DFT results

crystal	symmetry	functional	result
LiMnP2S6	C2, no. 5	r2SCAN+rVV10	density-of-states mass md* for holes 2.3 m0; hole effective density of states (Nv) at room temperature 8.5e+19 per cm³; energy separation to the next valence band of the same spin 0.76 eV
GeSbSe	Pnna, no. 52	r2SCAN+rVV10	density-of-states mass md* for holes 3.9 m0; hole effective density of states (Nv) at room temperature 1.9e+20 per cm³; splitting of the top two valence bands 0.00 eV
SnSO4	P-1	r2SCAN+rVV10	density-of-states mass md* for holes 1.2 m0; hole effective density of states (Nv) at room temperature 3.1e+19 per cm³; splitting of the top two valence bands 0.28 eV
LuBr2Cl	C2/m, no. 12	r2SCAN+rVV10	density-of-states mass md* for holes 1.8 m0; hole effective density of states (Nv) at room temperature 6.1e+19 per cm³; splitting of the top two valence bands 0.21 eV
S5I2O18	C2/c, no. 15	r2SCAN+rVV10	density-of-states mass md* for holes 10 m0; hole effective density of states (Nv) at room temperature 8.5e+20 per cm³; splitting of the top two valence bands 0.00 eV
Ge2SiAs3	C2/m	r2SCAN+rVV10	density-of-states mass md* for holes 1.1 m0; hole effective density of states (Nv) at room temperature 2.9e+19 per cm³; splitting of the top two valence bands 0.39 eV
Gd[B(OH)4](SO4)·2H2O	P21/m, no. 11	r2SCAN+rVV10	density-of-states mass md* for holes 10 m0; hole effective density of states (Nv) at room temperature 8.1e+20 per cm³; energy separation to the next valence band of the same spin 0.00 eV; depth of the opposite-spin valence-band top below the VBM 0.02 eV
C2H5LiO2	Pbca, no. 61	r2SCAN+rVV10	density-of-states mass md* for holes 14 m0; hole effective density of states (Nv) at room temperature 1.3e+21 per cm³; splitting of the top two valence bands 0.00 eV